DFT results

| Compound | Space group | Case | experiment | Theory | Remark | Result |
|---|---|---|---|---|---|---|
| Ir2SrSi2(001) slab | #139 | - | - | r2SCAN | - | E_vac − EF 1.57 eV |
| TiO2 | #129 | - | TiO2 (anatase, I41/amd): band gap 3.2 eV | HSE06 | - | theoretical band gap Eg 2.95 eV |
| H in Rh doped with 2000 ppm Ir under −1.5 GPa at T = 150 °C | - | - | - | PBE | positive pressure is hydrostatic tension | diffusion barrier 0.493 eV; trap binding energy (EB) -0.0128 eV |
| LiAl3O8B2 | #11 | - | - | DD-r2SCANH | - | theoretical band gap Eg 10.45 eV |
| SnSe, doped with 10^18.9 cm⁻³ Na, grown at 570 °C with anion share 1 | - | - | - | Our DFT code (r2SCAN) | - | log10 hole carrier concentration (cm-3) 20.17; log₁₀(compensating charge density/cm⁻³) 14.47; μ − μ_sat -0.369 eV |
| Ta2Si(211) slab | #140 | - | - | r2SCAN+rVV10 | - | specific surface energy 3.01 J/m² |
| CsCu3O2 | P21/m | - | - | r2SCAN+rVV10 | - | theoretical band gap Eg 1.22 eV |
| AgLi3Te2 | #122 | - | - | r2SCAN | - | formation enthalpy -0.92 eV atom⁻¹ |
| Nb3B3C(111) slab | #63 | - | - | r2SCAN | - | specific surface energy 2.37 J/m² |
| GaSb (dopant: Be, doping density: 10^20.4/cm³, growth: 700 °C at anion share 0.8) | - | - | - | VASP (PBEsol with hybrid band edges) | - | log10 hole carrier concentration (cm-3) 20.40; acceptor ionization energy EA 0.0101 eV; solid solubility as log10(atoms/cm³) 20.04; μ − μ_sat 0.214 eV |
| ThCu2 | P6/mmm | (10-11) surface | - | PBE | - | specific surface energy 1.18 J/m² |
| ⅔ F + ⅓ H on diamond (111) at −1.5% strain | - | - | - | HSE06 | - | surface ionization potential 7.22 eV; vacuum level relative to the conduction band minimum 1.87 eV |